First-principles data

monoclinic Al7GaN8 (Cm), Ga-site Zn, chemically ordered alloy, elemental reservoirs (Δμ_i = 0 for all species) by r²SCAN with HSE06 band edges (remark: not checked against measurements) → defect formation enthalpy with the Fermi energy at midgap 1.42 eV, defect charge state q (E_F at midgap) -1 e
hydroxylated anatase TiO2(001) slab with 4.7 terminally bound OH per nm² of surface, surface Ti atom (bonded to 5 O, and to O of the adsorbate; 1.5 Å below the adsorbate-free surface's top heavy atom) beside the adsorbed product of the step O-Ti(OiPr)3* + H2O → O-Ti(OH)(OiPr)2* + iPrOH (earlier: Ti(OiPr)4 binds at O-H and loses OiPr as iPrOH), coverage 0.78 × 10¹⁴ cm⁻² by PBEsol ΔSCF on r²SCAN+rVV10 geometries (remark: its lab check passed, but had no case like this; the real surface's full reconstruction is left out; its calibration, in a metal, may not carry over; the product may have lower forms; less sure for a transition metal in a compound) → Ti 2p3/2 binding energy (referenced to the vacuum level of the adsorbate-free surface, calibrated to one measured line) 462.82 eV
amorphous phase of La2Si2O7, reaction La-O + H2O → La-OH + H-O of one molecule with one La-O bond, at one 2.75 Å bond picked for a low transition state, with the attacked La bonded to 8 O, and the leaving O to 1 Si and 2 La at angles of 92° and 98° to the bond, at the transition state by r²SCAN+rVV10 (remark: a learned potential made the glass; other bonds change too; the attacked bond doesn't fully break; the product is barely a minimum) → distance between the attacked La and the leaving O 3.09 Å, d(La–O) between the attacked atom and the O from the molecule 2.85 Å, d(O_molecule–H_transferred) 1.31 Å, distance of the transferred hydrogen atom from the leaving oxygen atom 1.14 Å
wurtzite aluminium nitride (P6_3mc), Al-site As, charge-state-specific ground-state geometry by DFT-r2SCAN (remark: not checked against measurements) → defect relaxation volume in charge state +2 at E_F = E_VBM 1.3 Å³, relaxation volume in charge state +2 with the Fermi level at the conduction band minimum 14.8 Å³, strain derivative of the defect formation energy, dE_f/dε, for biaxial tension in the (001) plane, q = +2, E_F at the VBM 186 meV/%, strain derivative of the defect formation energy under uniaxial tension along [100], charge state +2, Fermi level at the VBM 66 meV/%